Task: estimate the LDA result for Bi on the Al site (site 1 of 2) in D022 vanadium trialuminide (1-in-27 replacement) (remark: doubtful: it includes the strain energy of another functional's geometry).
Answer: substitution energy 3.20 eV